| Formula | Symmetry | System | Functional | Theoretical band-gap energy [eV] | experiment |
|---|---|---|---|---|---|
| wurtzite CdSe | P63mc | -1% biaxial strain in the (10-10) plane | LDA+SOC | 0.25 | unstrained CdSe (hexagonal, P63mc): band gap 1.8 eV |